DFT results

According to r²SCAN, La3(BO3)S3 in P-1, triclinic (at 600 K) has a 50% thermal conductivity accumulation frequency of 45 cm-1 and a 90% thermal conductivity accumulation frequency of 118 cm-1.

At the r²SCAN+rVV10 level, AuAsSe in Cm, monoclinic (at 600 K) shows a 50% thermal conductivity accumulation frequency of 45 cm-1 and a 90% thermal conductivity accumulation frequency of 76 cm-1.